Calculated properties

Crystal & Space group & System & Method & Remark & Formation energy for EF in the middle of the band gap [eV] \\
\hline
orthorhombic-I ZrO2 & - & point defect S_O, 8c position, (x, y, z) = (0.13, 0.71, 0.37), growth chemical potentials minimizing the defect's E_form & r2SCAN with HSE06 band edges & further charges may be stable & 2.10 \\
monoclinic Bi4Ti3O12 & - & point defect V_O, 2a site (0.57, 0.46, 0.67), most favorable growth conditions for the defect & r2SCAN with HSE06 band edges & further charges may be stable & 0.56 \\
half-Heusler NbRuSb & - & point defect Te_Sb, in the growth limit that most favours this defect & r2SCAN with HSE06 band edges & further charges may be stable & -0.24 \\
C3H3InO6 & P63 & point defect F_O, 6c site at fractional coordinates (0.02, 0.58, 0.76), chemical potentials from the compound's predicted decomposition products & r2SCAN+rVV10 with HSE06 band edges & - & 2.32 \\
Tb$_{2}$Ti$_{2}$O$_{5}$S$_{2}$ & I4/mmm & antisite Tb on the Ti sublattice, optimal growth conditions for forming the defect & r2SCAN with HSE06 band edges & - & 1.30 \\
CaLu2O4 & Pnma & point defect F_O, 4c position, (x, y, z) = (0.49, 0.25, 0.29), growth chemical potentials minimizing the defect's E_form & r2SCAN with HSE06 band edges & further charges may be stable & -1.12 \\
delafossite AgAlO2 & R-3m & C on O's site, in equilibrium with the phases into which the crystal would decompose & r2SCAN with HSE06 band edges & - & 9.60 \\
RuPS & P21/c & point defect Cl_S, in the growth limit that most favours this defect & r2SCAN with HSE06 band edges & - & 1.56 \\
Cs2UO2(P2O7) & Pmmn & point defect Cs_i, in the growth limit that most favours this defect & r2SCAN with HSE06 band edges & further charges may be stable & 0.89 \\
NdMoO4Br & P-1 & point defect V_O, 2i site at (0.18, 0.51, 0.46), under the growth conditions most favorable for the defect & r2SCAN with HSE06 band edges & - & 1.84 \\
K3AlP2 & P-1 & point defect Al_P, 2i site at (0.5, 0.83, 0.32), under the growth conditions most favorable for the defect & r2SCAN+rVV10 with HSE06 band edges & - & 1.79 \\
Bi25GaO39 & P1 & point defect Si_Ga, in the growth limit that most favours this defect & r2SCAN with HSE06 band edges & - & -0.29 \\